Computed values

TaAl3 (I4/mmm), D022 structure, under a constant hydrostatic pressure of 4 GPa, in tension along [100], other stresses relaxed, stress and strain counted from the hydrostatic state / r²SCAN / interatomic distance of the most elongated Ta-Al neighbor pair at 0% strain in tension 2.835 Å / interatomic distance of the most elongated Ta-Al neighbor pair at 1% strain in tension 2.847 Å / interatomic distance of the most elongated Ta-Al neighbor pair at 2.5% strain in tension 2.865 Å / interatomic distance of the most elongated Ta-Al neighbor pair at 5% strain in tension 2.895 Å / interatomic distance of the most elongated Ta-Al neighbor pair at 7.5% strain in tension 2.930 Å / interatomic distance of the most elongated Ta-Al neighbor pair at 10% strain in tension 2.965 Å